Formula	Space group	Method	Result
Cs$_{6}$Rb$_{3}$Al$_{3}$H$_{4}$F$_{14}$	Immm, No. 71	HSE06	calculated band gap 5.0 eV
Li2SrSiO4	P3121	HSE06	calculated least direct gap 6.68 eV